DFT-HSE06 gives trigonal Sc$_2$O$_2$Se [#164] a calculated VBM–CBM gap of 2.10 eV.

r²SCAN+rVV10 predicts that Li2V7Si4S16 [Pm] has a theoretical density of 3.19 g/cc, an energy relative to competing phases of 27 meV per atom and an E$_{coh}$ of 4.79 eV atom⁻¹.

DFT-HSE06 gives rhombohedral La$_3$AsS$_3$ [#161] a calculated VBM–CBM gap of 1.45 eV.

r²SCAN+rVV10 gives cubic LiGa$_3$Te$_5$ [#198] a net magnetic moment μ of 0.00 Bohr magnetons per atom.

DFT-r2SCAN gives monoclinic LiCaAlP$_2$ [#10] a bulk modulus K of 62 GPa.

r²SCAN+rVV10 gives rock-salt TlCl [#225] an enthalpy of formation of -1.18 eV atom⁻¹. In the lab, TlCl (Pm-3m) shows a formation enthalpy of -204.1 kJ/mol (298 K).

DFT-r2SCAN gives orthorhombic Ca$_4$La$_4$IrPd$_{31}$Al$_8$ [#47] a theoretical density of 9.20 g/cc, an energy relative to competing phases of 54 meV per atom, an E$_{coh}$ of 4.68 eV atom⁻¹ and a total DOS at the Fermi energy of 0.36 per eV per atom.

the study of doping limits (r²SCAN+rVV10, against HSE06's band edges) predicts that triclinic CsZn4Ga5Te3Se9 [P1, No. 1] has a p-type doping limit relative to the valence band maximum of 0.97 eV, an n-type Fermi-level pinning position below the conduction band edge of 0.82 eV and a min(n-type doping limit below CBM, p-type doping limit above VBM) of 0.82 eV.